DFT results

Crystal, Case, Method, Remark, "E_seg at the most stable segregation site, relative to an interstitial site in bulk Mo (negative if bound) [eV]"
B at the coincidence interface of Mo(110) with TiN(001), "one solute atom per 0.84 nm², matched at 12:10 surface cells, rotated by 26.2°, TiN strained by -1.9% and -4.1%", RPBE, "not checked against measurements; an idealized interface, with no sites tried inside the TiN", -3.69